DFT results

Compound, Symmetry, Theory, High-frequency dielectric constant ε_∞, Phonon contribution to the static permittivity, Refractive index, Optical anisotropy Δn, Below-bandgap Fresnel reflectance, Electronic dipole polarizability [Å³ per formula unit]
CaCu(SeO3)2, C2/c, r²SCAN and HSE06, 3.36, 4.01, 1.83, 0.226, 0.086, 14.9